Crystal  Case  Functional  Remark  Result
Zr_Si near the o-Hf₀.₅Zr₀.₅O₂(100)/a-SiO₂ interface  at a depth of 1.1 Å in amorphous SiO₂ from interface 1, 4-fold coordinated by O  TASK  one site in one model; the same calculation in HSE06 missed its lab check  (0/-1) charge transition level above the VBM of orthorhombic Hf₀.₅Zr₀.₅O₂ 5.06 eV
H_i near the o-Hf₀.₅Zr₀.₅O₂(100)/a-Al₂O₃ interface  0.9 Å into the orthorhombic Hf0.5Zr0.5O2 from interface 2, bonded to 1 O at charge +1, bonded to 1 Al + 1 Hf + 1 Zr at charge -1  r2SCAN meta-GGA  one site in one model; the same calculation in HSE06 missed its lab check  (+1/-1) charge transition level above the VBM of orthorhombic Hf₀.₅Zr₀.₅O₂ 2.86 eV